formula; case; theory; remark; electric quadrupole coupling constant C_Q of the O-17 nucleus [MHz]; ηQ
low-density a-InGaZnO₄ (ρ = 5.53 g/cm³); "O atom (of a hydroxyl; neighbours Ga at 1.88 Å (which has 4 O), Zn at 2.09 Å (4 O), Zn at 2.12 Å (5 O); H at 0.976 Å; 0.98 Å from the defect) at interstitial H (charge +1; as a hydroxyl; nearest metals Ga at 2.3 Å, Zn at 2.6 Å, Zn at 2.7 Å, Ga at 2.9 Å and In at 3.1 Å)"; HSE06 on r2SCAN geometries; "such values missed their lab check; a learned potential made the glass"; -6.00; 0.77